Computed values

Formula	Method	Remark	Result
the gas-phase reaction Al(N(CH3)2)2F → Al(N(CH3)2)(CH3N)F + CH3	ωB97M-V//PBE0-D3(BJ)	not checked against measurements	enthalpy change for the reaction at 298 K 364.6 kJ mol⁻¹
gas-phase ligand exchange ScCp3 + AlH3 → ScHCp2 + AlH2Cp	PW6B95-D3(BJ)//ωB97X-D3(BJ)	not checked against measurements	molar reaction enthalpy ΔrH at T = 298 K 33.9 kJ mol⁻¹